DFT results

## monoclinic ordered LiSn0.5Ge0.5Se2 (Cm, no. 8), on the lattice of Li2SnGeS4
DFT (r2SCAN) results
calculated band gap E_g: 1.45 eV

## CdPbSeTe (P4/nmm), at 2 GPa
MS-B86bl results
calculated band gap E_g: 0.00 eV